formula  system  functional  remark  result
α-cristobalite SiO2(101) with a surface Si-H density of 4.9 nm⁻²  reaction Si-H* + Ru(PhEt)(Et-chd) → Si-Ru(PhEt)(Et-chd·H)* (Ru(PhEt)(Et-chd) = (1-ethyl-1,4-cyclohexadiene)(ethylbenzene)ruthenium), 1.63 nm² slab cell, gas phase at 10 Pa  transition-state theory on ωB97M-V//r2SCAN+rVV10  r2SCAN+rVV10 missed its lab check on sticking probabilities; a lower path may exist; with estimated vibrations  base-10 logarithm of the unimolecular rate constant from the adsorbed state in s⁻¹ at 250 °C -4.7
Ru(0001) + (2×2)-O_hcp at θ = 1/4  reaction Hf(NMe2)4 → Hf(NMe2)3* + NMe2* (Hf(NMe2)4 = tetrakis(dimethylamido)hafnium), 1.01 nm² slab cell, gas phase at 10 Pa  transition-state theory on r2SCAN+rVV10  this method missed its lab check on sticking probabilities; an approximate top, which may be no true saddle; crowded by its periodic images; the saddle may be that of another motion  base-10 logarithm of the unimolecular rate constant from the adsorbed state in s⁻¹ at 250 °C 10.5
F-terminated TiN(111) (a full F monolayer on the sites of the next N layer)  reaction F* + Hf(NEtMe)4 → NEtMe* + HfF(NEtMe)3 (Hf(NEtMe)4 = tetrakis(ethylmethylamido)hafnium), surface cell area 0.93 nm²  optB88-vdW//r2SCAN+rVV10  not checked against measurements  energy of the adsorbed products relative to the separated reactants -0.63 eV; overall energy change of reaction from isolated reactants to isolated products 0.49 eV; energy cost of desorbing the volatile by-product 1.12 eV
amorphous HfO2 with 6.7 OH/nm²  reaction SiMe3(NEt2) → SiMe3* + NEt2* (with one of the surface's OH pulled off it and onto the Si, so that the unit has no bond to the surface; SiMe3(NEt2) = (diethylamino)trimethylsilane), surface cell area 1.19 nm²  rev-vdW-DF2//r2SCAN+rVV10  not checked against measurements; a product has no bond to the surface, and might desorb; one patch of a glass that a learned potential made  energy of the adsorbed products relative to the separated reactants -0.39 eV
pristine C54-TiSi2(001)  reaction C6H6N* + H2O → aniline + OH* at a full inhibitor layer of aniline (bound by aniline → C6H6N* + H*; 4.5 per nm²), 1.57 nm² slab cell, gas phase at 10 Pa  transition-state theory on r2SCAN+rVV10  this method missed its lab check on layers' densities and losses; a higher saddle may lie on the way; a lower path may exist; the loss may only thin the layer; the saddle may be that of another motion; the slab has a lower form  log10 of the site-normalised net rate (s⁻¹) at 150 °C, parallel reactions not considered -3.0; log10 of the site-normalised net rate (s⁻¹) at 250 °C, parallel reactions not considered -1.3; log10 of the site-normalised net rate (s⁻¹) at 350 °C, parallel reactions not considered -0.3; log10 of the site-normalised net rate (s⁻¹) at 450 °C, parallel reactions not considered 0.1
pristine Co(0001)  MoCl5 adsorbed on a full inhibitor layer of butylphosphonic acid (bound by BuPO3H2 → PC4H10O3* + ½ H2; 5.4 per nm²), less one molecule per cell,, 1.47 nm² slab cell, gas phase at 10 Pa  transition-state theory on optB88-vdW//r2SCAN+rVV10  not checked against measurements; each molecule is taken to wait as the bound ion; it binds more strongly between the inhibitors; the adsorbed precursor is ionized, so this holds only at about one per cell; with estimated vibrations  log10 of the equilibrium site occupancy (fraction of sites) by the intact molecule at 400 °C, neglecting reactions -2.9
H-passivated Ge(100)-2×1 with each dimer atom bonded to one H  reaction Si2H6 → SiH2(SiH3)* + H*, 1.28 nm² slab cell, gas phase at 10 Pa  transition-state theory on rev-vdW-DF2//r2SCAN+rVV10  this method missed its lab check on sticking probabilities; with estimated vibrations  log10 of the site-normalised net rate (s⁻¹) at 150 °C, parallel reactions not considered -14.8; log10 of the site-normalised net rate (s⁻¹) at 250 °C, parallel reactions not considered -11.7; log10 of the site-normalised net rate (s⁻¹) at 350 °C, parallel reactions not considered -9.8; log10 of the site-normalised net rate (s⁻¹) at 450 °C, parallel reactions not considered -9.8
pristine Cu(111)  reaction Hf(NMe2)4 → Hf(NMe2)3* + NMe2* (Hf(NMe2)4 = tetrakis(dimethylamido)hafnium) at a full inhibitor layer of octylphosphonic acid (bound by OctPO3H2 → PC8H18O3* + ½ H2; 5.4 per nm²), less one molecule per cell,, 1.48 nm² slab cell, gas phase at 10 Pa  transition-state theory on rev-vdW-DF2//r2SCAN+rVV10  not checked against measurements; a surface atom is drawn up, over an unknown barrier; from a constrained structure, not a true saddle; its electronic state is in doubt; the final products' energy is unknown; the inhibitors move aside, over an unknown barrier; the reference layer relaxed to a lower form; with estimated vibrations  log10 of the site-normalised net rate (s⁻¹) at 150 °C, parallel reactions not considered -60.1; log10 of the site-normalised net rate (s⁻¹) at 250 °C, parallel reactions not considered -49.6; log10 of the site-normalised net rate (s⁻¹) at 350 °C, parallel reactions not considered -42.5
a-TiO2 (4.1 OH nm⁻²) bearing O-Ru(cymene)(chd·H)* from O-H* + Ru(cymene)(chd) → O-Ru(cymene)(chd·H)*  reaction Ru(cymene)(chd·H)* + H2 → RuH(cymene)(chd·H)* + H* (with that H on an atom that held the fragment, and then RuC16H24 leaves to the gas), 1.46 nm² slab cell, gas phase at 10 Pa  transition-state theory on r2SCAN+rVV10  not checked against measurements; a lower path may exist; one patch of a glass that a learned potential made  log10 of the frequency factor for reaction of the adsorbed molecule in s⁻¹ at 250 °C 11.3; base-10 logarithm of the unimolecular rate constant from the adsorbed state in s⁻¹ at 250 °C -0.2
pristine W(110)  reaction WOCl4 → WOCl3* + Cl* at a full inhibitor layer of aniline (bound by aniline → C6H6N* + ½ H2; 2.7 per nm²), less one molecule per cell,, 1.48 nm² slab cell, gas phase at 10 Pa  transition-state theory on r2SCAN+rVV10  not checked against measurements; an unconfirmed saddle; the product can fall back, so it assumes a further step that takes 1 s; with estimated vibrations  log10 of the site-normalised net rate (s⁻¹) at 250 °C, parallel reactions not considered 1.1; log10 of the site-normalised net rate (s⁻¹) at 400 °C, parallel reactions not considered 0.9; log10 of the site-normalised net rate (s⁻¹) at 550 °C, parallel reactions not considered 0.7
bare TaN(100), cubic phase, distorted  reaction HfCpCl3 → C5H4Cl3Hf* + H* (by C-H scission, with the H going to the surface's N; HfCpCl3 = trichloro(cyclopentadienyl)hafnium), surface cell area 1.54 nm²  RPBE//r2SCAN+rVV10  r2SCAN+rVV10 missed its lab check on barriers; a structure isn't fully relaxed; its electronic state is in doubt; the ideal slab's distortion is peculiar to this cell  surface reaction barrier starting from the adsorbed state 1.66 eV; apparent barrier (transition state vs. separated reactants) 0.49 eV
Si(100)-(2×1), with one NH2 and one H on each dimer, and every NH2 on the same side of the row  reaction N-H* + MoO2Cl2 → N-MoOCl2(OH)* at a full inhibitor layer of butanethiol (bound by BuSH + NH2* → C4H9S* + NH3; 3.4 per nm²), less one molecule per cell,, 1.18 nm² cell, gas at 10 Pa  transition-state theory on HSE06-D3(BJ)//r2SCAN+rVV10  not checked against measurements; the product can fall back, so it assumes a further step that takes 1 s; with estimated vibrations  log10 of the site-normalised net rate (s⁻¹) at 250 °C, parallel reactions not considered -10.0; log10 of the site-normalised net rate (s⁻¹) at 400 °C, parallel reactions not considered -10.5; log10 of the site-normalised net rate (s⁻¹) at 550 °C, parallel reactions not considered -11.2
amorphous MoO3 with 4.1 OH per nm² (a model of molybdenum's native oxide), carrying the product of O-H* + Ru(acac)2(CO)2 → O-Ru(acac)(CO)2* + Hacac  reaction Ru(acac)(CO)2* + H2 → RuH(CO)2* + Hacac, surface cell area 1.46 nm²  HSE06-D3(BJ)//r2SCAN+rVV10  not checked against measurements; one patch of a glass that a learned potential made; the precursor's own reaction is doubtful  energy of the adsorbed products relative to the separated reactants -0.42 eV; overall energy change of reaction from isolated reactants to isolated products 0.67 eV; energy cost of desorbing the volatile by-product 1.08 eV
Ru(0001) surface covered by disordered RuO2 with 3.8 OH/nm² (Ru native-oxide model)  reaction O-H* + Mo(NtBu)2(NMe2)2 → O-Mo(NtBu)2(NMe2)* + HNMe2 (Mo(NtBu)2(NMe2)2 = bis(tert-butylimido)bis(dimethylamido)molybdenum), surface cell area 1.57 nm²  r2SCAN+rVV10  one patch of a glass that a learned potential made  H–N separation at the saddle point for the bond that forms 1.38 angstrom; Mo–O separation at the saddle point for the bond that forms 2.08 angstrom; O–H separation at the saddle point for the bond that breaks 1.12 angstrom; Mo–N separation at the saddle point for the bond that breaks 2.13 angstrom; lower bound on the imaginary frequency of the transition state 524 cm-1; zero-point energy correction to the transition-state energy relative to the separated reactants 0.07 eV
amorphous Ta2O5 with 4.7 OH per nm²  (1,3-cyclohexadiene)(p-cymene)ruthenium adsorbed, 1.27 nm² cell, gas at 10 Pa  transition-state theory on HSE06-D3(BJ)//r2SCAN+rVV10  not checked against measurements; one patch of a glass that a learned potential made; the slab has a lower form  log10 of the equilibrium site occupancy (fraction of sites) by the intact molecule at 250 °C, neglecting reactions -0.1
pristine Mo(110)  reaction MoCl5 → MoCl4* + Cl* at a full inhibitor layer of FC6H4NH2 (bound by FC6H4NH2 → C6H5NF* + ½ H2; 2.6 per nm²), less one molecule per cell,, 1.54 nm² slab cell, gas phase at 10 Pa  transition-state theory on r2SCAN+rVV10  not checked against measurements; its electronic state is in doubt; the product can fall back, so it assumes a further step that takes 1 s; with estimated vibrations  log10 of the site-normalised net rate (s⁻¹) at 250 °C, parallel reactions not considered -0.1; log10 of the site-normalised net rate (s⁻¹) at 400 °C, parallel reactions not considered -0.1; log10 of the site-normalised net rate (s⁻¹) at 550 °C, parallel reactions not considered -0.1